First-principles data

* three-coordinated Ge defect (2 × Ge, 1 × O neighbors) near the interface of Ge(001) with GeO2, 0.9 Å into the Ge from interface 1, total charge +1, reaction: Ge-H + H on an anion → bare Ge + H2: DFT-r2SCAN (remark: one path at one site in one model; not checked against measurements) transition-state energy relative to the isolated neutral dangling bond, gas-phase H2 and a hole at the Ge valence-band maximum 0.56 eV, final-state energy relative to the isolated neutral dangling bond, gas-phase H2 and a hole at the Ge VBM 0.44 eV